Computed values

Randomly distributed Cu_Rh substitutional defects in cubic elemental rhodium (Fm-3m) (concentration of 12.0 per 100 host sites, no thermal vibrations, isotropic average) was studied in LDA + Kubo-Greenwood on PBEsol geometries, where its residual (zero-temperature) resistivity equals 27.7 μΩ·cm and its concentration-normalised residual resistivity of the defects equals 2.3 μΩ cm per % of sites. O atoms randomly occupying interstitial sites in tetragonal titanium monoaluminide (P4/mmm) (concentration of 5.9 per 100 host sites, no thermal vibrations, isotropic average) was studied in PBEsol + Kubo-Greenwood (remark: not checked against measurements), where its residual (zero-temperature) resistivity equals 62.9 μΩ·cm and its concentration-normalised residual resistivity of the defects equals 11 μΩ cm per % of sites. Within LDA + Kubo-Greenwood on PBEsol geometries, randomly distributed Rh_Ni substitutional defects in orthorhombic nickel monosilicide (Pnma) (concentration 24% on the nickel sublattice, 12.0 per 100 sites overall, frozen ions, orientationally averaged) (remark: a cell changed shape, which a film might not allow) is found to have a residual (zero-temperature) resistivity of 43.3 μΩ·cm and a concentration-normalised residual resistivity of the defects of 3.6 μΩ cm per % of sites. Mo$_{48}$N$_{12}$O$_{40}$ as a non-crystalline solid (melt-and-quench structure, atoms held fixed) was studied in PBEsol + Kubo-Greenwood (remark: the same calculation in r2SCAN missed its lab check on glasses; the true value may be far higher, owing to localization; a learned potential made the glass), where its ρ(T → 0) equals 343 μΩ·cm. Within LDA + Kubo-Greenwood on PBEsol geometries, randomly distributed N_Cu substitutional defects in monoclinic CuAl (C2/m) (concentration 12% on the copper sublattice, 6.0 per 100 sites overall, frozen ions, orientationally averaged) (remark: the lattice partly rebuilt itself on relaxing) is found to have a residual (zero-temperature) resistivity of 95.6 μΩ·cm and a concentration-normalised residual resistivity of the defects of 16 μΩ cm per % of sites. Randomly distributed Cu_Hf substitutional defects in cubic hafnium(III) nitride (Fm-3m) (concentration 24% on the hafnium sublattice, 12.0 per 100 sites overall, frozen ions, orientationally averaged) was studied in LDA + Kubo-Greenwood on PBEsol geometries (remark: over 15% unsure, as the sampled cells differ; the lattice partly rebuilt itself on relaxing; not fully relaxed), where its residual (zero-temperature) resistivity equals 208 μΩ·cm and its concentration-normalised residual resistivity of the defects equals 17 μΩ cm per % of sites. Within PBEsol + Kubo-Greenwood, Ru$_{72}$Ta$_{18}$C$_{10}$ as a non-crystalline solid (melt-and-quench structure, atoms held fixed) (remark: the same calculation in r2SCAN missed its lab check on glasses; a learned potential made the glass) is found to have a ρ(T → 0) of 125 μΩ·cm. Within LDA + Kubo-Greenwood on PBEsol geometries, randomly distributed Ag_Al substitutional defects in tetragonal copper dialuminide (I4/mcm) (concentration 4% on the aluminum sublattice, 2.9 per 100 sites overall, frozen ions, orientationally averaged) is found to have a residual (zero-temperature) resistivity of 8.2 μΩ·cm and a concentration-normalised residual resistivity of the defects of 2.9 μΩ cm per % of sites. Within LDA + Kubo-Greenwood on PBEsol geometries, randomly distributed Nb_Al substitutional defects in cubic aluminium (Fm-3m) (concentration of 5.8 per 100 host sites, no thermal vibrations, isotropic average) is found to have a residual (zero-temperature) resistivity of 41.5 μΩ·cm and a concentration-normalised residual resistivity of the defects of 7.2 μΩ cm per % of sites. Within r²SCAN + Kubo-Greenwood on PBEsol geometries, randomly distributed Cu_Ru substitutional defects in hexagonal elemental ruthenium (P6$_{3}$/mmc) (concentration of 6.2 per 100 host sites, no thermal vibrations, isotropic average) is found to have a residual (zero-temperature) resistivity of 26.4 μΩ·cm and a concentration-normalised residual resistivity of the defects of 4.2 μΩ cm per % of sites. Within PBEsol + Kubo-Greenwood, randomly distributed S_W substitutional defects in cubic wolfram (Im-3m) (concentration of 6.0 per 100 host sites, no thermal vibrations, isotropic average) (remark: spin-orbit coupling, which is left out, would probably raise it; not fully relaxed) is found to have a residual (zero-temperature) resistivity of 67.7 μΩ·cm and a concentration-normalised residual resistivity of the defects of 11 μΩ cm per % of sites. Ru$_{45}$Si$_{30}$N$_{25}$ as a non-crystalline solid (melt-and-quench structure, atoms held fixed) was studied in LDA + Kubo-Greenwood on PBEsol geometries (remark: the same calculation in r2SCAN missed its lab check on glasses; the true value may be far higher, owing to localization; its elements have begun to separate, so it may depend on the cell's size; quenched so fast that a real film may be bonded otherwise; not fully relaxed; a learned potential made the glass), where its ρ(T → 0) equals 296 μΩ·cm. Ti$_{36}$Al$_{24}$N$_{40}$ as a non-crystalline solid (melt-and-quench structure, atoms held fixed) was studied in PBEsol + Kubo-Greenwood (remark: the same calculation in r2SCAN missed its lab check on glasses; the true value may be far higher, owing to localization; a learned potential made the glass), where its ρ(T → 0) equals 280 μΩ·cm. Randomly distributed Pt_Mo substitutional defects in cubic molybdenum (Im-3m) (concentration of 3.0 per 100 host sites, no thermal vibrations, isotropic average) was studied in LDA + Kubo-Greenwood on PBEsol geometries, where its residual (zero-temperature) resistivity equals 19.3 μΩ·cm and its concentration-normalised residual resistivity of the defects equals 6.4 μΩ cm per % of sites. Ta$_{36}$Si$_{24}$C$_{40}$ as a non-crystalline solid (melt-and-quench structure, atoms held fixed) was studied in PBEsol + Kubo-Greenwood (remark: the same calculation in r2SCAN missed its lab check on glasses; glasses richer in Si come out far too low; some light atoms bonded to each other; a learned potential made the glass), where its ρ(T → 0) equals 222 μΩ·cm. A random distribution of V on the Al sublattice of cubic nickel monoaluminide (Pm-3m) (11.8 defects per 100 total sites or 24% of Al sites, initial moments parallel, no phonons, isotropic average, spin-up and spin-down conductivities summed) was studied in PBEsol + Kubo-Greenwood (remark: spin mixing could raise it), where its residual (zero-temperature) resistivity equals 117 μΩ·cm and its concentration-normalised residual resistivity of the defects equals 9.9 μΩ cm per % of sites. Randomly distributed Cl_Co substitutional defects in cubic cobalt disilicide (Fm-3m) (concentration 9% on the cobalt sublattice, 2.9 per 100 sites overall, frozen ions, orientationally averaged) was studied in r²SCAN + Kubo-Greenwood on PBEsol geometries (remark: many defects may have changed form on relaxing), where its residual (zero-temperature) resistivity equals 81.0 μΩ·cm and its concentration-normalised residual resistivity of the defects equals 28 μΩ cm per % of sites. Within LDA + Kubo-Greenwood on PBEsol geometries, randomly distributed Ga_Si substitutional defects in orthorhombic titanium disilicide (Fddd) (concentration 18% on the silicon sublattice, 11.9 per 100 sites overall, frozen ions, orientationally averaged) is found to have a residual (zero-temperature) resistivity of 23.5 μΩ·cm and a concentration-normalised residual resistivity of the defects of 2.0 μΩ cm per % of sites. Within PBEsol + Kubo-Greenwood, randomly distributed Ar_Ta substitutional defects in cubic elemental tantalum (Im-3m) (concentration of 6.0 per 100 host sites, no thermal vibrations, isotropic average) (remark: many defects may have changed form on relaxing) is found to have a residual (zero-temperature) resistivity of 44.3 μΩ·cm and a concentration-normalised residual resistivity of the defects of 7.4 μΩ cm per % of sites. Within PBEsol + Kubo-Greenwood, Ru$_{36}$Ta$_{54}$N$_{10}$ as a non-crystalline solid (melt-and-quench structure, atoms held fixed) (remark: the same calculation in r2SCAN missed its lab check on glasses; a learned potential made the glass) is found to have a ρ(T → 0) of 157 μΩ·cm. Within PBEsol + Kubo-Greenwood, Ti$_{48}$W$_{12}$N$_{40}$ as a non-crystalline solid (melt-and-quench structure, atoms held fixed) (remark: the same calculation in r2SCAN missed its lab check on glasses; a learned potential made the glass) is found to have a ρ(T → 0) of 215 μΩ·cm.